Q: What does DFT (r2SCAN) give for BS3Tl3 [#11]?
A: The electron band mass is 0.36 m0.